Zr2SSe3 [P-3m1], P-3m1 order with 25% unlike pairs by HSE06 hybrid DFT (remark: doubtful: it includes the strain energy of another functional's geometry) => relative energy vs. P3m1 ordering 0.029 meV per atom
ordered AlSe0.25S0.75 [P-3m1, No. 164], P-3m1 atomic arrangement with 0% mixed pairs by PBE+D3(BJ) => relative energy vs. P3m1 ordering -0.180 meV per atom
Mo2SSe3 [P-6m2] by HSE06 hybrid DFT (remark: doubtful: it includes the strain energy of another functional's geometry) => relative energy vs. P3m1 ordering 2.436 meV per atom
W2SSe3 [P-3m1], P-3m1 order with 5% unlike pairs by rev-vdW-DF2 => relative energy vs. P3m1 ordering 1.268 meV per atom